Computed values

Sr$_2$ZnPAs [P2$_1$/m], (100) face, 21.1-Å-thick slab by PBEsol+D3(BJ) (remark: doubtful: it includes the strain energy of another functional's geometry) => surface energy 0.7 J/m²
SrCa$_3$Zn$_2$ [P4/mmm], (101) face, 14.3-Å-thick slab by r²SCAN => surface energy 0.7 J/m²
KLiMnCl$_6$ [P312], (11$\bar{2}$0) face, 12.5-Å-thick slab by HSE (remark: doubtful: the cell's symmetry or starting geometry may have kept it from a lower structure) => surface energy 0.3 J/m²
cristobalite-type GeO$_2$ [P4$_1$2$_1$2], (101) face, 8.2-Å-thick slab by MACE-MPA-0 (machine-learned potential) => surface energy 0.6 J/m²
Ag$_2$GaBS$_4$ [I$\bar{4}$], (100) face, 13.7-Å-thick slab by r2SCAN+rVV10 => surface energy 0.9 J/m²
LaCuRhGe2 [I-4m2], (100) surface, 8.4 Å film by r2SCAN+SOC (remark: doubtful: it includes the strain energy of another functional's geometry) => surface energy 1.2 J/m²
YCu$_2$Ga$_2$ [P4/nmm], (100) face, 6.1-Å-thick slab by mBEEF (remark: doubtful: it includes the strain energy of another functional's geometry) => surface energy 1.4 J/m²
MgRh$_2$Si [Fm$\bar{3}$m], (110) face, 10.5-Å-thick slab by HSE (remark: doubtful: it includes the strain energy of another functional's geometry) => surface energy 1.5 J/m²
TiCo [Cmcm], (001) surface, 6.0 Å film by PET-OMat-S (machine-learned potential) => surface energy 2.1 J/m²
Sc$_2$CoGa [Fm$\bar{3}$m], (110) face, 6.8-Å-thick slab by PBEsol+SOC (remark: not the ground state) => surface energy 1.5 J/m²
Rh$_3$Co$_4$ [R3m], (11$\bar{2}$0) face, 3.9-Å-thick slab by MACE-MPA-0 (machine-learned potential) => surface energy 2.3 J/m²
Mo$_4$Cr$_5$ [I4/mmm], (110) face, 6.3-Å-thick slab by GGA-PBEsol => surface energy 3.1 J/m²